GGA-PBEsol predicts that the (010) Hg₈Cd₇PdO₁₆ surface (C2/m, #12) has a WF of 4.04 eV. r²SCAN gives the (150) Ta₃B₄ surface (Immm, #71) a WF of 4.59 eV. r²SCAN gives the (111) PdPt₃ surface (I4/mmm, #139) a WF of 5.29 eV. r²SCAN predicts that the (110) surface of PrEuRuH6 (F-43m) has a WF of 2.89 eV. r2SCAN+rVV10 gives the (111) surface of KAg2Te2 (P21/m) a WF of 4.72 eV. LDA gives the (210) C15 TaV₂ surface (Fd3̄m, #227) a WF of 4.08 eV. r2SCAN+rVV10 predicts that the (01-12) surface of AuSn3Se2 (P-3m1) has a WF of 4.29 eV. optB86b-vdW predicts that the (001) surface of TiTe3 (P21/m) has a WF of 4.87 eV. r²SCAN predicts that the (101̄1) Chevrel-phase Mo₃S₄ surface has a WF of 5.26 eV. r²SCAN predicts that the (212) surface of HfRh2Au (P4/mmm) has a WF of 4.49 eV. r²SCAN predicts that the (111) surface of MnIr5 (P2/m) has a WF of 5.28 eV. Measurements on Zr (hcp, P63/mmc) find a work function of 4.1 eV (298.15 K). r2SCAN+rVV10 predicts that the (101̄2) alpha-zirconium surface (P6₃/mmc, #194) has a WF of 3.52 eV. r²SCAN predicts that the (010) surface of MnNi3Ga (C2/c) has a WF of 4.15 eV. r²SCAN predicts that the (011) AlTi₂O₅ surface (Cmcm, #63) has a WF of 3.47 eV. r²SCAN predicts that the (011̄1) TiCrAs₂ surface (P3̄m1, #164) has a WF of 4.11 eV. r²SCAN predicts that the (111) GdCuSb₂ surface (P4/nmm, #129) has a WF of 4.14 eV.